Computed values

r²SCAN0 predicts that rhombohedral NiPbF₆ (R3̄) has a calculated band gap of 4.64 eV.